{"compound": "triclinic Pt7Sn8TcS8", "space_group": "No. 1", "method": "DFT (r2SCAN)", "K0 [GPa]": 119}
{"compound": "tetragonal YPd8", "space_group": "No. 139", "method": "DFT (r2SCAN)", "K0 [GPa]": 159}